DFT results

| compound | symmetry | functional | result |
|---|---|---|---|
| Gd4SiS3 | No. 166 | r²SCAN | net magnetization 0.00 μ_B/atom |
| Mg2Ga2Se2S3 | No. 164 | r²SCAN | calculated E_g 1.97 eV |